Calculated properties

* orthorhombic AlGaN₂(100) [wurtzite (11-20)] covered by cubic MgS(100): r2SCAN+rVV10 with HSE06 band edges VBO (MgS − AlGaN₂) -0.00768 eV, CBO (MgS − AlGaN₂) -0.562 eV
* bilayer with MoTe₂ on top of MoTeSe: r2SCAN+rVV10 with HSE06 band edges (remark: this method failed a lab check: barrier for holes) VBO (MoTeSe − MoTe₂) -0.616 eV
* chalcopyrite ZnSiAs2 (space group I-42d), (101) surface: r2SCAN+rVV10 surface energy per unit area 0.99 J/m2
* LaOBr(001) (matlockite structure)/Ir(001) interface: r2SCAN+rVV10 interfacial distance 2.45 Å
* tetragonal CuGaS₂(110) covered by cubic NaCl(100), lattice match 2: r2SCAN+rVV10 with HSE06 band edges VBO (NaCl − CuGaS₂) -2.90 eV, CBO (NaCl − CuGaS₂) 1.60 eV
* film of hexagonal AlN(10-10) on hexagonal CdSe(10-10): r2SCAN+rVV10 W_sep 1.08 J/m2, minimum atom–atom distance between film and substrate 2.22 Å, interface dipole Δ -0.675 eV
* Gd on CdSe(000-1): DFT-r2SCAN interfacial energy γ -3.25 J/m2
* Ni₃Ge/Si(100) Schottky junction: r2SCAN with HSE06 band edges barrier height Φ_Bn 0.469 eV, barrier height Φ_Bp 0.650 eV
* film of cubic LiCl(100) on tetragonal GeO₂(100): r2SCAN+rVV10 W_sep 0.198 J/m2, minimum atom–atom distance between film and substrate 2.39 Å, interface dipole Δ 0.143 eV
* tetragonal BaWO₄(112) covered by rhombohedral Bi₂Se₃(0001): r2SCAN+rVV10 with HSE06 band edges VBO (Bi₂Se₃ − BaWO₄) 2.25 eV, CBO (Bi₂Se₃ − BaWO₄) -3.75 eV
* cubic GeTe(100) covered by orthorhombic BiF₃(010), lattice match 3: r2SCAN+rVV10 with HSE06 band edges VBO (BiF₃ − GeTe) -5.12 eV
* film of rhombohedral RbPrSe₂(10-11) on tetragonal BaTe₃(100): r2SCAN+rVV10 W_sep 0.662 J/m2, minimum atom–atom distance between film and substrate 3.22 Å, interface dipole Δ -1.51 eV
* Ni3Fe on amorphous HfSiO4: r2SCAN with HSE06 band edges (remark: a learned potential made the glass; doubtful) barrier height Φ_Bp 4.28 eV
* film of tetragonal Zr₂Ni(101) on cubic Cu(110), lattice match 4: r2SCAN+rVV10 W_sep 3.37 J/m2, minimum atom–atom distance between film and substrate 2.41 Å, contact potential difference (CPD) -0.919 eV
* tetragonal PrOCl(001) covered by tetragonal LaCuOSe(102): r2SCAN+rVV10 with HSE06 band edges (remark: 4f levels left out) VBO (LaCuOSe − PrOCl) 2.83 eV, CBO (LaCuOSe − PrOCl) -0.440 eV
* P21/c BaO2H2(001) on Fm-3m Xe(111): r2SCAN+rVV10 W_sep 0.175 J/m2, minimum atom–atom distance between film and substrate 3.43 Å, interface dipole Δ 0.0192 eV
* 4H-SiC with an a-Hf₀.₅Ti₀.₅O₁.₇₁N₀.₁₉ overlayer: DFT-r2SCAN (remark: a learned potential made the glass) density of the dielectric 6.42 g/cc, high-frequency dielectric constant of the insulator 4.85
* film of tetragonal Sr₂TiO₄(001) on tetragonal LaOF(001): r2SCAN+rVV10 W_sep 1.46 J/m2, minimum atom–atom distance between film and substrate 2.26 Å, interface dipole Δ -3.28 eV
* Si/Si0.875Sn0.125 on Si0.25Ge0.75(110): HSE06 with spin–orbit coupling CBO (Si₀.₈₇₅Sn₀.₁₂₅ − Si) 0.108 eV, VBO (Si − Si₀.₈₇₅Sn₀.₁₂₅) -0.172 eV, calculated E_g(Si) 0.909 eV, calculated E_g(Si₀.₈₇₅Sn₀.₁₂₅) 0.845 eV
* tetragonal CuInSe₂(110) covered by cubic IrAs₃(110): r2SCAN+rVV10 with HSE06 band edges VBO (IrAs₃ − CuInSe₂) 1.01 eV, CBO (IrAs₃ − CuInSe₂) 0.993 eV
* rhombohedral RbSmSe₂(10-11) covered by monoclinic NdSe₂(100), lattice match 2: r2SCAN+rVV10 with HSE06 band edges (remark: 4f levels left out) VBO (NdSe₂ − RbSmSe₂) 0.835 eV, CBO (NdSe₂ − RbSmSe₂) -1.23 eV
* orthorhombic AgCd₂GaS₄(100) covered by hexagonal CdS(11-20), lattice match 2: r2SCAN+rVV10 with HSE06 band edges VBO (CdS − AgCd₂GaS₄) -0.192 eV, CBO (CdS − AgCd₂GaS₄) -0.227 eV
* I4/mmm In(101) on Pm-3m HoHg(111), fit 4: r2SCAN+rVV10 W_sep 2.00 J/m2, minimum atom–atom distance between film and substrate 3.15 Å, contact potential difference (CPD) 1.25 eV
* film of cubic AlAs(110) on cubic CaO(100): r2SCAN+rVV10 W_sep 0.749 J/m2, minimum atom–atom distance between film and substrate 1.83 Å, interface dipole Δ 2.94 eV
* Fm-3m Co2FeAl(111) on R-3c Al2O3(0001): r2SCAN+rVV10 minimum atom–atom distance between film and substrate 2.04 Å, interface dipole Δ 0.286 eV
* InAs/InₓAl₁₋ₓAs (x = 0.75) heterojunction, pseudomorphic on In₀.₇₅Al₀.₂₅As(001): HSE06 with spin–orbit coupling CBO (In₀.₇₅Al₀.₂₅As − InAs) 0.336 eV, VBO (InAs − In₀.₇₅Al₀.₂₅As) 0.200 eV, calculated E_g(InAs) 0.316 eV, calculated E_g(In₀.₇₅Al₀.₂₅As) 0.851 eV
* monoclinic InGa₃N₄(010) [wurtzite (11-20)] covered by monoclinic Ca₃WO₆(001): r2SCAN+rVV10 with HSE06 band edges VBO (Ca₃WO₆ − InGa₃N₄) -2.35 eV, CBO (Ca₃WO₆ − InGa₃N₄) 0.0825 eV
* P63/mmc Ta2GaC(0001) on P63/mmc V2AlC(0001): r2SCAN+rVV10 W_sep 5.79 J/m2, minimum atom–atom distance between film and substrate 2.56 Å, contact potential difference (CPD) 0.293 eV
* film of rhombohedral CaPdF₆(01-12) on orthorhombic Si₂N₂O(100): r2SCAN+rVV10 minimum atom–atom distance between film and substrate 1.66 Å
* ThCo2As2 (space group P4/nmm): DFT-r2SCAN formation energy -0.77 eV atom⁻¹
* film of cubic CoSi₂(110) on orthorhombic Ca₂GeO₄(010): r2SCAN+rVV10 (remark: this method failed a lab check: work of separation) W_sep 1.10 J/m2
* hexagonal WSe₂(0001) covered by tetragonal Ba₂ZrS₄(110): r2SCAN+rVV10 with HSE06 band edges VBO (Ba₂ZrS₄ − WSe₂) -1.07 eV, CBO (Ba₂ZrS₄ − WSe₂) -1.12 eV